DFT results

Crystal	Space group	Case	Method	Remark	Result
(100) tetragonal CaAuZn<sub>3</sub> surface	I4mm	4.1 Å film	HSE03	-	theoretical band gap 0.00 eV
tetragonal TlCuMnSe<sub>2</sub>	I-4m2	indium-for-manganese substitution, 1 in 5	PBEsol	not the ground state	M<sub>tot</sub> per cell 19 μ_B; maximum local spin moment 3.958 μ_B
trigonal NbTi<sub>2</sub>Si<sub>2</sub>C<sub>5</sub>	P3m1	neutral missing carbon atom (next to 3 Nb and 1 Si), 30-atom cell	SG4	-	mean density of states in a window of roughly ±0.4 eV centred on E<sub>F</sub> 0.340 states/eV per atom
orthorhombic HfSnS<sub>2</sub>Te<sub>2</sub>	Imma	-	PBEsol	-	mean density of states in a window of roughly ±0.4 eV centred on E<sub>F</sub> 0.299 states/eV per atom
orthorhombic Pt<sub>2</sub>Cu<sub>5</sub>Ge	Pbam	-	HSEsol	-	mean density of states in a window of roughly ±0.4 eV centred on E<sub>F</sub> 0.262 states/eV per atom
orthorhombic Au<sub>3</sub>Cu<sub>2</sub>	Fmmm	-	r2SCAN	doubtful: the k-mesh, or the interpolation on it, may be too coarse	lattice parameter along the a axis 4.059 angstrom; unit cell dimension b 4.062 angstrom; c 18.39 angstrom
CuBC4N4	P-43m	Sc substituting for Cu, 1 in 4	optPBE-vdW	-	M<sub>tot</sub> per cell 1.998 μ_B; maximum local spin moment 0.706 μ_B
(010) orthorhombic Pd<sub>6</sub>Ag<sub>5</sub>Bi surface	Cmmm	18.7 Å film	v2-sregTM	-	vacuum work function 4.68 eV
orthorhombic Hf<sub>3</sub>AlC	Cmcm	-	PBEsol	-	cell volume per atom 17.0 Å³/atom
monoclinic SnSi<sub>5</sub>C<sub>4</sub>Ge<sub>2</sub>	Pm	neutral missing silicon atom (site 3 of 5), 24-atom cell	HISS+SOC	-	mean density of states in a window of roughly ±0.4 eV centred on E<sub>F</sub> 0.103 states/eV per atom
monoclinic Y<sub>2</sub>Cu<sub>2</sub>Ga	C2/m	neutral interstitial yttrium, 35-atom cell	r2SCAN	-	mean density of states in a window of roughly ±0.4 eV centred on E<sub>F</sub> 0.697 states/eV per atom
monoclinic Ca<sub>2</sub>Cr<sub>3</sub>O<sub>8</sub>	C2/m	-	r2SCAN	-	lattice parameter along the a axis 10.99 angstrom; unit cell dimension b 5.899 angstrom; c 4.976 angstrom
monoclinic ordered Rh<sub>5</sub>Si<sub>0.5</sub>Ge<sub>2.5</sub>	Pm	-	MACE-MPA-0 (machine-learned potential)	-	polycrystalline transverse sound velocity 2.602 km s⁻¹; elastic Debye temperature θ<sub>D</sub> 358.6 K
CuCoS<sub>2</sub>	-	thin film exposing the (11-20) face, about 12 Å thick (on the ordered crystal's own axes), with Cd for the outermost Co	HSEsol	-	theoretical band gap 0.00 eV
tetragonal CrPt<sub>5</sub>P	P4/mmm	-	N12	-	mean density of states in a window of roughly ±0.4 eV centred on E<sub>F</sub> 0.731 states/eV per atom; spin polarisation near the Fermi level 69.49 %; maximum local spin moment 2.897 μ_B
SrY2Ag2Al7	R-3m	-	HSEsol	-	mean density of states in a window of roughly ±0.4 eV centred on E<sub>F</sub> 0.325 states/eV per atom